Computed values

Formula  Space group  System  Functional  Remark  Result
ordered HfS0.5Se1.5  C2/m, monoclinic  -  DFT (r2SCAN)  -  directionally averaged hole effective mass (harmonic mean) 0.337 m₀
LiAg2NbS4  P-42m, tetragonal  -  DFT (PBEsol)  doubtful  directionally averaged hole effective mass (harmonic mean) 0.792 m₀
ordered W0.5Mo0.5Se0.5Te1.5  C2/m, monoclinic  nanosheet, 1-layer  rev-vdW-DF2  doubtful  directionally averaged hole effective mass (harmonic mean) 0.574 m₀
La4ScAlLu2O12  Cm  -  DFT (PBEsol)  doubtful  directionally averaged hole effective mass (harmonic mean) 3.362 m₀
RbNaS3  Cmc2_1, orthorhombic  -  revTPSS  -  directionally averaged hole effective mass (harmonic mean) 3.008 m₀
Ag2AlF5  P4/mmm  -  DFT (PBE)  doubtful  directionally averaged hole effective mass (harmonic mean) 2.276 m₀
BaSr3O2I4  Cm  -  PBE+D3  doubtful  directionally averaged hole effective mass (harmonic mean) 1.076 m₀
Zn3PbSi2Cl18  -  nanosheet  DFT (r2SCAN)  -  directionally averaged hole effective mass (harmonic mean) 2.451 m₀
PbBi2Se4  R-3m, rhombohedral  nanosheet, number of layers: 2  r2SCAN+rVV10  -  directionally averaged hole effective mass (harmonic mean) 0.511 m₀
Cs4Bi2AsCl3  Cm, monoclinic  -  DFT (r2SCAN)  doubtful: the gap is so narrow that the bands may be inverted  directionally averaged hole effective mass (harmonic mean) 4.284 m₀
MgCdCl2Br2  Cm  -  RPBE+D3  -  directionally averaged hole effective mass (harmonic mean) 1.166 m₀
GeSb2S2Te2  R3m, rhombohedral  -  r2SCAN+rVV10  -  directionally averaged hole effective mass (harmonic mean) 0.688 m₀
yttrium bromide  C2/m, monoclinic  -  PBE+D3(BJ)  doubtful  directionally averaged hole effective mass (harmonic mean) 1.112 m₀
Sn2GeSeTe2  P3m1, trigonal  -  DFT (r2SCAN)  -  directionally averaged hole effective mass (harmonic mean) 0.109 m₀
Pb3GeSSeTe2  Pmm2, orthorhombic  -  rev-vdW-DF2  -  directionally averaged hole effective mass (harmonic mean) 0.208 m₀
ordered MoS1.5Se0.5  Pm, monoclinic  nanosheet, number of layers: 2  DFT (r2SCAN)  -  directionally averaged hole effective mass (harmonic mean) 1.135 m₀
In6Se5S  Cm, monoclinic  nanosheet, number of layers: 2  rev-vdW-DF2  -  directionally averaged hole effective mass (harmonic mean) 3.059 m₀
ordered In0.5Ga0.5S  -  nanosheet  PBEsol+D3  -  directionally averaged hole effective mass (harmonic mean) 4.103 m₀
Ca3AsPO8  R3m, rhombohedral  -  DFT (PBEsol)  doubtful  directionally averaged hole effective mass (harmonic mean) 2.330 m₀
2H-molybdenum ditelluride  P6_3/mmc, hexagonal  nanosheet, 1-layer  rev-vdW-DF2  -  directionally averaged hole effective mass (harmonic mean) 0.684 m₀
HfSn4S10  C2/m  -  r2SCAN+rVV10  -  directionally averaged hole effective mass (harmonic mean) 0.539 m₀
ordered WTe0.25S0.75Se  Pm, monoclinic  -  r2SCAN+rVV10  -  directionally averaged hole effective mass (harmonic mean) 0.875 m₀; ΔE_mix vs. Pm WSSe and Pm WTeSe 2.033 meV atom⁻¹
glaserite-type K3NaSe2O8  P-3m1  -  DFT (r2SCAN)  doubtful  directionally averaged hole effective mass (harmonic mean) 5.717 m₀
ordered Hf0.5Zr0.5SnS4  Pm, monoclinic  -  optB88-vdW  -  directionally averaged hole effective mass (harmonic mean) 0.710 m₀